Simulation summary

gaseous TiH3(SH)⁺, doublet, rearranged, cation of: trihydrido(sulfanyl)titanium / ωB97X-D3(BJ) / Hirshfeld charge on the Ti atom 0.82 e / Hirshfeld spin population on the Ti atom 1.02